First-principles data

HSE12s run on 2H-MoTe2 (P63/mmc), +2.25% uniaxial strain along [1-100], other dimensions held finished: calculated energy band gap = 1.0 eV [experiment: unstrained MoTe2 (2H, P63/mmc): band gap 1.0 eV]
PBEsol run on Fe2Pd3Ag (P4/mmm) finished: volume = 14 Å³/atom